{"formula": "Na3Bi2NpSe6", "sg": "C2/m, monoclinic", "xc": "r2SCAN+rVV10 shifted to the HSE06 gap", "calculated blueshift of the absorption onset from the bandgap [eV]": 0.41, "direct absorption edge (α = 10 μm⁻¹) [eV]": 3.63, "absorption coefficient at 589 nm from direct transitions [per μm]": 0.00, "ideal solar conversion efficiency of a 0.5 micron thick PV cell without phonon-assisted absorption [%]": 10.0}
{"formula": "Ni2Pd3O8", "sg": "C2/m, monoclinic", "xc": "r2SCAN+U shifted to the HSE06 gap", "calculated blueshift of the absorption onset from the bandgap [eV]": 0.10, "direct absorption edge (α = 10 μm⁻¹) [eV]": 2.98, "absorption coefficient at 589 nm from direct transitions [per μm]": 0.00, "ideal solar conversion efficiency of a 0.5 micron thick PV cell without phonon-assisted absorption [%]": 11.2}
{"formula": "Sr2CaSnSe4", "sg": "P2/m, monoclinic", "xc": "r2SCAN+rVV10 shifted to the HSE06 gap", "calculated blueshift of the absorption onset from the bandgap [eV]": 0.18, "direct absorption edge (α = 10 μm⁻¹) [eV]": 3.14, "absorption coefficient at 589 nm from direct transitions [per μm]": 0.00, "ideal solar conversion efficiency of a 0.5 micron thick PV cell without phonon-assisted absorption [%]": 11.4}
{"formula": "Tl2LaNpSe4", "sg": "P2/m, monoclinic", "xc": "r2SCAN+rVV10 shifted to the HSE06 gap", "calculated blueshift of the absorption onset from the bandgap [eV]": 0.04, "direct absorption edge (α = 10 μm⁻¹) [eV]": 2.61, "absorption coefficient at 589 nm from direct transitions [per μm]": 7.1, "ideal solar conversion efficiency of a 0.5 micron thick PV cell without phonon-assisted absorption [%]": 21.3}